Calculated properties

elementary step CCCCC* → CCCC* + C* on RuAl(100) with Al termination by harmonic transition-state theory on RPBE//rev-vdW-DF2 (remark: a much lower path may exist) => log10 of the forward rate constant in s⁻¹ (200 °C) -8.3, log10 of the forward rate constant in s⁻¹ (300 °C) -4.5, log10 of the forward rate constant in s⁻¹ (400 °C) -1.8, log10 of the backward rate constant in s⁻¹ (300 °C, per site at unit coverages) 4.3
elementary step CH3NCH* + O* → CH3NC* + OH* on Mo(111) by harmonic transition-state theory on RPBE//rev-vdW-DF2 => log10 of the forward rate constant in s⁻¹ (200 °C, per site at unit coverages) 7.6, log10 of the forward rate constant in s⁻¹ (300 °C, per site at unit coverages) 8.5, log10 of the forward rate constant in s⁻¹ (400 °C, per site at unit coverages) 9.1, log10 of the backward rate constant in s⁻¹ (300 °C, per site at unit coverages) 8.2
SiH2* dissociation to SiH* and H* on the Co/Si-terminated CoSi(100) surface with 12.8 preadsorbed Si atoms per nm², A = 1.17 nm² by harmonic transition-state theory on RPBE//rev-vdW-DF2 (remark: the surface itself rearranges) => log10 of the forward rate constant in s⁻¹ (200 °C) 4.5, log10 of the forward rate constant in s⁻¹ (300 °C) 6.0, log10 of the forward rate constant in s⁻¹ (400 °C) 7.0
c-[CCH(O)CHCHCHCH]* → CHCHCHCHCCHO* on Ir(211) by harmonic transition-state theory on rev-vdW-DF2 (remark: this method missed its lab check on barriers) => log10 of the forward rate constant in s⁻¹ (200 °C) 8.1, log10 of the forward rate constant in s⁻¹ (300 °C) 9.2, log10 of the forward rate constant in s⁻¹ (400 °C) 9.9, log10 of the backward rate constant in s⁻¹ (300 °C) -0.2
dissociation of adsorbed CH2CHCCHCHCHC into adsorbed CHCHCCHCHCHC and H on Rh(111) by harmonic transition-state theory on r2SCAN+rVV10//rev-vdW-DF2 (remark: the same calculation in rev-vdW-DF2 missed its lab check on barriers; the slab's lower magnetic state isn't used) => log10 of the forward rate constant in s⁻¹ (200 °C) 10.0, log10 of the forward rate constant in s⁻¹ (300 °C) 10.5, log10 of the forward rate constant in s⁻¹ (400 °C) 10.9, log10 of the backward rate constant in s⁻¹ (300 °C, per site at unit coverages) 7.7
SiH3SiH2SiH2(a) → SiH3SiH2(a) + SiH2(a) at the Si-terminated CoSi2(111) surface by harmonic transition-state theory on optB88-vdW//rev-vdW-DF2 (remark: the same calculation in rev-vdW-DF2 missed its lab check on barriers; a pose with a barely broken bond is lower) => log10 of the forward rate constant in s⁻¹ (200 °C) 9.2, log10 of the forward rate constant in s⁻¹ (300 °C) 9.7, log10 of the forward rate constant in s⁻¹ (400 °C) 10.1
Mo(NH)(CO)* → Mo(NH)* + CO* on the Mo/N-terminated β-Mo2N(001) surface by harmonic transition-state theory on RPBE//rev-vdW-DF2 (remark: an earlier saddle may be higher) => log10 of the forward rate constant in s⁻¹ (200 °C) 6.8, log10 of the forward rate constant in s⁻¹ (300 °C) 7.9, log10 of the forward rate constant in s⁻¹ (400 °C) 8.7
SiClCH3* → CH3* + SiCl* on Co(0001) by harmonic transition-state theory on optB88-vdW//rev-vdW-DF2 (remark: the same calculation in rev-vdW-DF2 missed its lab check on barriers) => log10 of the forward rate constant in s⁻¹ (200 °C) 3.3, log10 of the forward rate constant in s⁻¹ (300 °C) 4.8, log10 of the forward rate constant in s⁻¹ (400 °C) 6.0, log10 of the backward rate constant in s⁻¹ (300 °C, per site at unit coverages) 6.6
elementary step Ru(CH2CHCHCH2)* → Ru(CH2CHCHCH)* + H* on O-covered Ru(0001) with 11.8 preadsorbed O atoms per nm², A = 1.02 nm² by harmonic transition-state theory on optB88-vdW//rev-vdW-DF2 (remark: the same calculation in rev-vdW-DF2 missed its lab check on clean surfaces' barriers; the barrier may be too high, as the path starts above the reactants' lowest state) => log10 of the forward rate constant in s⁻¹ (200 °C) -1.4, log10 of the forward rate constant in s⁻¹ (300 °C) 1.0, log10 of the forward rate constant in s⁻¹ (400 °C) 2.8, log10 of the backward rate constant in s⁻¹ (300 °C, per site at unit coverages) 7.7
the reaction Pt(CH3)2(cod)* → Pt(cyclo[CH2CH2CHCHCH2CHCHCH])(CH3)2* + H* on Si-terminated PtSi(011) (axes b < a < c), cod: 1,5-cyclooctadiene by harmonic transition-state theory on optB88-vdW//rev-vdW-DF2 (remark: the same calculation in rev-vdW-DF2 missed its lab check on barriers; it probably has a faster way to split) => log10 of the forward rate constant in s⁻¹ (200 °C) -0.5, log10 of the forward rate constant in s⁻¹ (300 °C) 1.8, log10 of the forward rate constant in s⁻¹ (400 °C) 3.5, log10 of the backward rate constant in s⁻¹ (300 °C, per site at unit coverages) -2.7, log10 of the reaction probability per collision from the gas (300 °C) 0.0
surface reaction AlCl2_ads → AlCl_ads + Cl_ads on NiAl(110), Al/Ni termination by harmonic transition-state theory on optB88-vdW//rev-vdW-DF2 (remark: the same calculation in rev-vdW-DF2 missed its lab check on barriers; the saddle has no imaginary mode on a rigid slab) => log10 of the forward rate constant in s⁻¹ (200 °C) 7.5, log10 of the forward rate constant in s⁻¹ (300 °C) 8.4, log10 of the forward rate constant in s⁻¹ (400 °C) 9.0, log10 of the backward rate constant in s⁻¹ (300 °C, per site at unit coverages) 12.3
surface reaction SiBr3N(CH3)2_ads → N(CH3)2_ads + SiBr3_ads on C54 TiSi2(111), Si termination by harmonic transition-state theory on r2SCAN+rVV10//rev-vdW-DF2 (remark: the same calculation in rev-vdW-DF2 missed its lab check on barriers; a lower path, on which other bonds change too, may exist; only an estimate, as no saddle converged; further bonds break past the saddle) => log10 of the forward rate constant in s⁻¹ (200 °C) 0.8, log10 of the forward rate constant in s⁻¹ (300 °C) 2.8, log10 of the forward rate constant in s⁻¹ (400 °C) 4.3, log10 of the backward rate constant in s⁻¹ (300 °C, per site at unit coverages) -2.6, log10 of the reaction probability per collision from the gas (300 °C) -9.5